Calculated properties

PBE predicts that AuGaGeTe2Se2 (C2) has a heat of formation of -0.2 eV atom⁻¹.
PBE+D3 predicts that CaBe2Ge2 (P4/nmm) (remark: doubtful: it includes the strain energy of another functional's geometry) has a heat of formation of -0.3 eV atom⁻¹.
PBE+D3 predicts that Hg2ZnSTe2 (Imm2, no. 44) (remark: doubtful: it includes the strain energy of another functional's geometry) has a heat of formation of -0.3 eV atom⁻¹.
PBEsol gives Ta2Nb2MoWP6 (Amm2) a heat of formation of -0.9 eV atom⁻¹.
rev-vdW-DF2 predicts that ordered Sn0.5Ge0.5Se (P2_1/m, no. 11) has a heat of formation of -0.3 eV atom⁻¹.
rSCAN gives WSiC2 (P6_3mc, no. 186) (remark: doubtful: it includes the strain energy of another functional's geometry) a heat of formation of 0.3 eV atom⁻¹.
PW91 gives ScGa3O6 (R3, no. 146) (remark: doubtful: it includes the strain energy of another functional's geometry) a heat of formation of -2.2 eV atom⁻¹.
As measured, BeF2 (P3121) has a formation enthalpy of -1026.8 kJ/mol, or -3.5474 eV/atom (quartz type, 298 K). SevenNet-0 (machine-learned potential) predicts that α-quartz beryllium fluoride (P3_121, no. 152) has a heat of formation of -3.2 eV atom⁻¹.